First-principles data

At the PBEsol+DMFT level, Co2Ag2Cu in C2/m, no. 12 shows a largest lasting magnetic moment of any d shell in the paramagnetic regime of 1.175 μB, a largest instantaneous d-shell moment m_inst of 1.700 μB and a mass enhancement m*/m of 3.430. According to PBEsol+DMFT, Ga replacing Ge (site 1 of 3) in MnFe6Ge6 in P6/mmm, no. 191 (16.7% Ga) has a largest lasting magnetic moment of any d shell in the paramagnetic regime of 3.500 μB and a largest instantaneous d-shell moment m_inst of 3.653 μB. According to PBEsol+DMFT, Ti3Sn in Pm-3m, no. 221 has a largest lasting magnetic moment of any d shell in the paramagnetic regime of 0.365 μB and a largest instantaneous d-shell moment m_inst of 1.699 μB. At the PBEsol+DMFT level, ScCoCuSn in F-43m, no. 216 shows a largest lasting magnetic moment of any d shell in the paramagnetic regime of 0.461 μB and a largest instantaneous d-shell moment m_inst of 1.424 μB. According to PBEsol+DMFT, CrCoGe in P63/mmc has a largest lasting magnetic moment of any d shell in the paramagnetic regime of 2.208 μB and a largest instantaneous d-shell moment m_inst of 2.817 μB. At the PBEsol+DMFT level, alpha-K3NiO2 shows a largest lasting magnetic moment of any d shell in the paramagnetic regime of 1.043 μB and a largest instantaneous d-shell moment m_inst of 1.195 μB. At the PBEsol+DMFT level, the (100) face of Nb2O3 in C2/c, no. 15 (8.2 Å film) shows a largest lasting magnetic moment of any d shell in the paramagnetic regime of 0.048 μB, a largest instantaneous d-shell moment m_inst of 1.503 μB and a mass enhancement m*/m of 1.089. According to PBEsol+DMFT, Cl replacing O (site 2 of 2) in Ta2VO6 in P42/mnm, no. 136 (1 in 24) (remark: not the ground state) has a largest lasting magnetic moment of any d shell in the paramagnetic regime of 2.923 μB and a largest instantaneous d-shell moment m_inst of 3.034 μB. According to PBEsol+DMFT, Fe4CoIr7 in Cmmm, no. 65 (remark: not the ground state) has a largest lasting magnetic moment of any d shell in the paramagnetic regime of 1.768 μB, a largest instantaneous d-shell moment m_inst of 2.400 μB and a mass enhancement m*/m of 2.648. According to PBEsol+DMFT, V2MoO6 in P42/mnm, no. 136 has a largest lasting magnetic moment of any d shell in the paramagnetic regime of 0.518 μB, a largest instantaneous d-shell moment m_inst of 1.631 μB and a mass enhancement m*/m of 1.646. According to PBEsol+DMFT, the (010) surface of Ir2MnTe6 in C2/m (4.0 Å film) has a largest lasting magnetic moment of any d shell in the paramagnetic regime of 4.025 μB and a largest instantaneous d-shell moment m_inst of 4.104 μB. According to PBEsol+DMFT, Mn replacing Fe in GdFe2 in Fd-3m, no. 227 (1 in 16) has a largest lasting magnetic moment of any d shell in the paramagnetic regime of 2.355 μB and a largest instantaneous d-shell moment m_inst of 2.904 μB. At the PBEsol+DMFT level, a (100) slab of YMnPdSi2 (about 8 Å thick, with Re for the outermost Mn) shows a largest lasting magnetic moment of any d shell in the paramagnetic regime of 1.404 μB, a largest instantaneous d-shell moment m_inst of 2.337 μB and a mass enhancement m*/m of 1.635. According to PBEsol+DMFT, N replacing C (3-fold site) in Y2Cr2C3 in C2/m, no. 12 (1 in 12) has a largest lasting magnetic moment of any d shell in the paramagnetic regime of 0.308 μB and a largest instantaneous d-shell moment m_inst of 1.917 μB. According to PBEsol+DMFT, the (100) surface of MnBiS2Br in C2/m (18.7 Å film) (remark: not the ground state) has a largest lasting magnetic moment of any d shell in the paramagnetic regime of 4.847 μB and a largest instantaneous d-shell moment m_inst of 4.863 μB. At the PBEsol+DMFT level, NbWGeSi3 in P4mm, no. 99 shows a largest lasting magnetic moment of any d shell in the paramagnetic regime of 0.086 μB and a largest instantaneous d-shell moment m_inst of 1.716 μB.